PBE predicts that PbSiGe2(100) (No. 31) (10.5 Å film) has a work function φ of 4.53 eV. r²SCAN predicts that Ga2AlP3 (Cc) has a theoretical energy band gap of 1.89 eV.